DFT results

As$_2$CaRb$_2$Sr in P$\bar{4}$m2, #115; r²SCAN+rVV10; distance to the next valence band 0.00 eV
CsIF6 in R-3; r²SCAN shifted to the HSE06 gap + SOC; refractive index at 589 nm (across c) 1.68; refractive index at 589 nm (along c) 1.69
B$_2$CoFe$_2$ in P4/mbm, #127; r2SCAN meta-GGA; magnetisation 1.68 T; spin polarisation at Fermi level -45 %
Sn2AsP in R3m; r²SCAN+rVV10 (remark: elastically unstable); density 4.51 g/cm³
rhombohedral Cs$_{3}$Rb$_{4}$KCl$_{8}$ in R-3m; r²SCAN+rVV10; quadrupole coupling size (K) 0.696 MHz; highest NQR line (K) 0.348 MHz
Tl2PoBr6 in P21/c; r²SCAN+rVV10; energy above hull 0.0 meV/atom; cohesive energy 2.55 eV/atom; density 6.03 g/cm³; formation energy with spin-orbit coupling -0.674 eV/atom
V3Co2Pt3 in Pmmm; r2SCAN meta-GGA; mean Bader basin volume (V) 9.8 Å³; mean Bader basin volume (Co) 11.6 Å³; mean Bader basin volume (Pt) 18.0 Å³
Be(IO3)2 in C2/c; r²SCAN+rVV10; distance to the next valence band 0.00 eV
GeIn$_5$ in Cmmm, #65; r2SCAN meta-GGA; mean Bader charge (In) 0.09 e; mean Bader charge (Ge) -0.46 e
C$_{17}$H$_{13}$Cl$_2$NO$_4$ in P$\bar{1}$, #2; r²SCAN+rVV10; electrons per atom (filled shells, N 2p) 3.6; band centre from the valence band top (filled shells, N 2p) -4.09 eV; electrons per atom (filled shells, Cl 3p) 5.1; band centre from the valence band top (filled shells, Cl 3p) -3.31 eV
Br$_6$Li$_2$Os in P$\bar{3}$1m, #162; r²SCAN+rVV10; electron effective mass 5.70 m_e
TaW in C2/m, #12; r2SCAN meta-GGA; mean Bader charge (Ta) 0.42 e; mean Bader charge (W) -0.42 e
B$_2$La$_3$N$_3$ in P2/m, #10; r2SCAN meta-GGA; states at the Fermi level per eV per atom of its element (La 5d) 0.26; states at the Fermi level per eV per atom of its element (La 4f) 0.051; states at the Fermi level per eV per atom of its element (B 2p) 0.20; states at the Fermi level per eV per atom of its element (N 2p) 0.072
B2 TlY; r2SCAN meta-GGA; shear modulus 20.8 GPa; Young's modulus 55.9 GPa; Poisson ratio 0.35; density 9.00 g/cm³; hydrostatic bulk modulus 60.7 GPa; universal anisotropy index 2.2
Br$_3$Ca$_2$Cl$_4$Cs$_3$ in Immm, #71; r²SCAN+rVV10; electron mass (along b) 0.43 m_e; electron mass (along a) 0.43 m_e; electron mass (along c) 0.53 m_e
AuHf$_4$InN$_2$ in P$\bar{6}$m2, #187; r2SCAN meta-GGA (remark: metallic, and in good metals electrons carry most of the heat); bulk over shear modulus 1.78; longitudinal sound speed 4.73 km/s; transverse sound speed 2.68 km/s; mean sound speed 2.98 km/s; Debye temperature 350 K; minimum lattice thermal conductivity 0.87 W/(m K)